Simulation summary

NiTa on amorphous ZrO2
functional: r²SCAN
remark: a learned potential made the glass; this method failed a lab check: effective work function on HfO₂
effective work function: 3.98 eV

rhombohedral NaTlO2(10-14)/titanium dioxide (100) [P42/mnm] interface
functional: r2SCAN+rVV10
work of separation: 0.638 J/m²
shortest distance across: 1.78 Å
interface dipole: -1.76 eV

trigonal tantalum hemicarbide (0001)/orthorhombic scandium monogermanide (001) interface, lattice match 3
functional: r2SCAN+rVV10
work of separation: 3.53 J/m²
shortest distance across: 2.61 Å
contact potential: 1.34 eV

tetragonal tantalum dioxide (110) on a monoclinic zinc metasilicate (100) substrate
functional: r2SCAN+rVV10 with HSE06 band edges
remark: this method failed a lab check: a barrier's change between two metals on one substrate
electron barrier: 1.82 eV
hole barrier: 3.73 eV

monoclinic Ga4GeO8(001)/orthorhombic iron diselenide (101) interface
functional: r2SCAN+rVV10
work of separation: 0.666 J/m²
shortest distance across: 2.10 Å
interface dipole: 1.17 eV

cubic ruthenium aluminide (100)/orthorhombic lead zirconate (001) interface
functional: r2SCAN+rVV10
remark: this method failed a lab check: work of separation
work of separation: 2.86 J/m²

Si0.75Ge0.25/Si0.90625Ge0.09375 on Si0.90625Ge0.09375(001)
functional: HSE06 + spin-orbit coupling
electron barrier from the first layer into the second: -0.0632 eV
hole barrier from the first layer into the second: 0.163 eV
computed first layer's gap: 0.980 eV
computed second layer's gap: 1.08 eV

titanium dioxide (110) [P42/mnm]/monoclinic AlWO4(20-1) interface
functional: r2SCAN+rVV10
work of separation: 2.16 J/m²
shortest distance across: 1.86 Å
interface dipole: -0.258 eV